Calculations on orthorhombic PdU₂S₄ (space group Fdd2, #43) with DFT (r2SCAN) yield a nearest-neighbour bond length d(Pd–S) of 2.39 Å and a nearest-neighbour bond length d(U–S) of 2.76 Å.
Calculations on Zn3TeO6 (space group C2/c) with DFT (r2SCAN) yield a nearest-neighbour bond length d(Te–O) of 1.91 Å and a nearest-neighbour bond length d(Zn–O) of 1.92 Å.
Calculations on C28H22Cl4N2Pt (space group P-1) with r²SCAN+rVV10 yield a nearest-neighbour bond length d(H–C) of 1.08 Å, a nearest-neighbour bond length d(N–C) of 1.15 Å, a distance between nearest carbon atoms of 1.39 Å, a nearest-neighbour bond length d(N–Pt) of 1.95 Å and a nearest-neighbour bond length d(Pt–Cl) of 2.33 Å.
Calculations on tetragonal Rh₅AgIn₄ (space group P4/mmm, #123) with DFT (r2SCAN) yield a nearest-neighbour bond length d(Rh–In) of 2.69 Å and a nearest-neighbour bond length d(Rh–Ag) of 2.79 Å.
Calculations on tetragonal HfMnRu₂ (space group P4/mmm, #123) with DFT (r2SCAN) yield a nearest-neighbour bond length d(Hf–Ru) of 2.71 Å and a nearest-neighbour bond length d(Mn–Ru) of 2.71 Å.
Calculations on monoclinic NaUO(PO₄) (space group C2/c, #15) with r²SCAN+U yield a nearest-neighbour bond length d(P–O) of 1.54 Å, a nearest-neighbour bond length d(U–O) of 2.12 Å and a nearest-neighbour bond length d(Na–O) of 2.26 Å.
Calculations on monoclinic K₃TmSc₂S₆ (space group C2/m, #12) with DFT (r2SCAN) yield a nearest-neighbour bond length d(Sc–S) of 2.63 Å, a nearest-neighbour bond length d(Tm–S) of 2.70 Å and a nearest-neighbour bond length d(K–S) of 3.11 Å.
With DFT (r2SCAN), we obtain for tetragonal SrCo₂Zn₉ (space group I4₁/amd, #141) a nearest-neighbour bond length d(Co–Zn) of 2.48 Å and a nearest-neighbour bond length d(Sr–Zn) of 3.31 Å.
With DFT (r2SCAN), we obtain for orthorhombic SrNiIn₃ (space group Pnma, #62) a nearest-neighbour bond length d(Ni–In) of 2.59 Å and a nearest-neighbour bond length d(Sr–In) of 3.33 Å.
With DFT (r2SCAN), we obtain for orthorhombic BaMn₂N₃ (space group Cmcm, #63) a nearest-neighbour bond length d(Mn–N) of 1.79 Å and a nearest-neighbour bond length d(Ba–N) of 3.08 Å.
With DFT (r2SCAN), we obtain for orthorhombic ScCu₅Ga₇ (space group Imm2, #44) a nearest-neighbour bond length d(Cu–Ga) of 2.48 Å, a distance between nearest gallium atoms of 2.56 Å and a nearest-neighbour bond length d(Sc–Ga) of 2.89 Å.
With DFT (r2SCAN), we obtain for tetragonal Nb₂VPd (space group P4/mmm, #123) a nearest-neighbour bond length d(Nb–V) of 2.69 Å and a nearest-neighbour bond length d(Nb–Pd) of 2.83 Å.